cubic FeRu$_{7}$ (Fm$\bar{3}$m, No. 225), cell parameters taken from TiRu$_{7}$ by r2SCAN meta-GGA => DOS within ~0.2 eV of E$_{F}$ 0.981 states/eV per atom, DOS spin polarization near E$_{F}$ -0.30 %, largest on-site spin moment 2.851 μ_B
orthorhombic CoAgCu$_{2}$ (Pmm2, No. 25) by HSE03 => DOS within ~0.2 eV of E$_{F}$ 0.317 states/eV per atom, DOS spin polarization near E$_{F}$ -30.21 %, largest on-site spin moment 2.192 μ_B
tetragonal CaLaRu$_{4}$Ge$_{4}$ (P4/mmm, No. 123) by HSE06 hybrid DFT => DOS within ~0.2 eV of E$_{F}$ 0.354 states/eV per atom
hexagonal PtGe (P6$_{3}$/mmc, No. 194) by TASK => DOS within ~0.2 eV of E$_{F}$ 0.374 states/eV per atom
SmZn2Ge2 (I4/mmm) by r2SCAN meta-GGA => DOS within ~0.2 eV of E$_{F}$ 0.851 states/eV per atom, DOS spin polarization near E$_{F}$ 72.22 %, largest on-site spin moment 5.440 μ_B
monoclinic PdNb$_{2}$Se$_{6}$ (C2/m, No. 12), -1.5% equibiaxial strain in (100) by r2SCAN+D3(BJ) => DOS within ~0.2 eV of E$_{F}$ 0.497 states/eV per atom, elastic strain energy 2.577 meV/atom, half-trace of the in-plane stress tensor (compression negative) -1.188 GPa
NbO (Pm-3m), +4.5% shear strain between [001] and [110] by DFT (PBEsol) => DOS within ~0.2 eV of E$_{F}$ 0.396 states/eV per atom, elastic strain energy 8.850 meV/atom, σ$_{shear}$ 5.162 GPa
tetragonal TiNbSb (P4/nmm, No. 129) by HSE06 hybrid DFT => DOS within ~0.2 eV of E$_{F}$ 0.355 states/eV per atom
famatinite Cu$_{3}$SbS$_{4}$, -0.8% [110] uniaxial strain by r2SCAN meta-GGA => DOS within ~0.2 eV of E$_{F}$ 0.139 states/eV per atom, elastic strain energy 0.361 meV/atom, uniaxial tensile stress (negative in compression) -0.675 GPa
GeSi7 (R-3m), +0.8% biaxial strain in the (0001) plane by DFT (PBEsol) => DOS within ~0.2 eV of E$_{F}$ 0.449 states/eV per atom, elastic strain energy 1.392 meV/atom, half-trace of the in-plane stress tensor (compression negative) 1.295 GPa
trigonal Hf$_{2}$NbSe$_{3}$Te$_{3}$ (P3m1, No. 156), -2% equibiaxial strain in (0001) by LAK => DOS within ~0.2 eV of E$_{F}$ 0.404 states/eV per atom
orthorhombic Ti$_{3}$Ta$_{2}$NbGe$_{4}$ (Amm2, No. 38), -1% equibiaxial strain in (001) by SOGGA => DOS within ~0.2 eV of E$_{F}$ 0.346 states/eV per atom
rhombohedral HgInPTe (R3m, No. 160) by DFT-LDA => DOS within ~0.2 eV of E$_{F}$ 0.051 states/eV per atom
A15 V$_{3}$Sn, -1.5% equibiaxial strain in (111) by WC (remark: doubtful: the average over energy may be far from the value at the Fermi level itself, and can even change the other way) => DOS within ~0.2 eV of E$_{F}$ 1.494 states/eV per atom
rhombohedral Ti$_{3}$Mo$_{2}$C$_{2}$N$_{3}$ (R3m, No. 160), pressure: 16 GPa by WC => DOS within ~0.2 eV of E$_{F}$ 0.416 states/eV per atom
orthorhombic VS$_{2}$ (Fmm2, No. 42) by LDA (VWN) => DOS within ~0.2 eV of E$_{F}$ 1.032 states/eV per atom, Fermi velocity averaged over the Fermi surface 1.946 10⁵ m/s, largest on-site spin moment 0.000 μ_B
AgSn (P4mm) by DFT (PBEsol) (remark: doubtful) => DOS within ~0.2 eV of E$_{F}$ 0.309 states/eV per atom, ΔE relative to the CsCl-type structure -51.04 meV/atom
NiAs-type TiS by r2SCAN+SOC => DOS within ~0.2 eV of E$_{F}$ 0.627 states/eV per atom, Fermi velocity averaged over the Fermi surface 2.674 10⁵ m/s
orthorhombic Zr$_{2}$B$_{3}$ (Cmcm, No. 63), -1% [001] uniaxial strain by DFT (PBEsol) => DOS within ~0.2 eV of E$_{F}$ 0.385 states/eV per atom, elastic strain energy 1.763 meV/atom, uniaxial tensile stress (negative in compression) -4.941 GPa
trigonal Sn$_{3}$S$_{3}$Se$_{2}$Te (P3m1, No. 156) by HSE06+D3(BJ) => DOS within ~0.2 eV of E$_{F}$ 0.096 states/eV per atom
Y4HfRh5 (P4/mmm), +1.5% uniaxial strain along [001] by r2SCAN meta-GGA => DOS within ~0.2 eV of E$_{F}$ 0.454 states/eV per atom, uniaxial tensile stress (negative in compression) 2.603 GPa
LaNiCu2 (R3m) by r2SCAN meta-GGA => DOS within ~0.2 eV of E$_{F}$ 0.497 states/eV per atom, Fermi velocity averaged over the Fermi surface 3.802 10⁵ m/s
tetragonal Au$_{2}$AlBO$_{4}$ (I$\bar{4}$, No. 82) by r2SCAN meta-GGA => DOS within ~0.2 eV of E$_{F}$ 0.393 states/eV per atom
tetragonal BaRu$_{2}$BiP (I4mm, No. 107) by HSE06 hybrid DFT => DOS within ~0.2 eV of E$_{F}$ 0.351 states/eV per atom, isotropic shear modulus μ (Hill approximation) 32.32 GPa, modulus of elasticity (Hill average) 83.89 GPa, C$_{11}$ 132.5 GPa, C$_{12}$ 79.23 GPa, C$_{13}$ 54.57 GPa
tetragonal Zr$_{2}$Ta$_{5}$ (I4/mmm, No. 139) by MGGAC => DOS within ~0.2 eV of E$_{F}$ 1.282 states/eV per atom
YZrN2 (P4/mmm) by AM05 => DOS within ~0.2 eV of E$_{F}$ 0.226 states/eV per atom, Fermi velocity averaged over the Fermi surface 8.902 10⁵ m/s, isotropic shear modulus μ (Hill approximation) 156.4 GPa, modulus of elasticity (Hill average) 377.5 GPa, C$_{11}$ 407.9 GPa, C$_{12}$ 141.7 GPa
trigonal BaSrZn$_{2}$Sn$_{2}$ (P$\bar{3}$m1, No. 164) by r2SCAN meta-GGA => DOS within ~0.2 eV of E$_{F}$ 0.197 states/eV per atom
hexagonal Pd$_{2}$Ga$_{3}$ (P6$_{3}$/mmc, No. 194), cell parameters taken from Pd$_{2}$Sn$_{3}$ by r2SCAN meta-GGA (remark: doubtful) => DOS within ~0.2 eV of E$_{F}$ 0.469 states/eV per atom
ScC2 (C2/c) by AM05+U => DOS within ~0.2 eV of E$_{F}$ 0.262 states/eV per atom
orthorhombic V$_{3}$TeSe (Cmcm, No. 63) by r2SCAN+D3(BJ) (remark: doubtful) => DOS within ~0.2 eV of E$_{F}$ 0.776 states/eV per atom
orthorhombic FeNi (Pmma, No. 51) by r2SCAN meta-GGA => DOS within ~0.2 eV of E$_{F}$ 0.645 states/eV per atom, Fermi velocity averaged over the Fermi surface 3.825 10⁵ m/s, DOS spin polarization near E$_{F}$ -56.03 %, largest on-site spin moment 2.913 μ_B; vs observed: Fe0.5Ni0.5 (alloy, Fm-3m): ordered moment 2.6 μB (for Fe, neutron diffraction and magnetometry)
orthorhombic SrPd$_{5}$Ga$_{2}$ (Immm, No. 71) by r2SCAN meta-GGA => DOS within ~0.2 eV of E$_{F}$ 0.286 states/eV per atom